First-principles data

Task: estimate the r2SCAN result for CrMn2GeS6 in No. 146.
Answer: electronic density of states near the Fermi level (within about 0.2 eV) 0.278 states/eV per atom, spin polarization near the Fermi level 40.58 % and maximum local spin moment 3.894 μ_B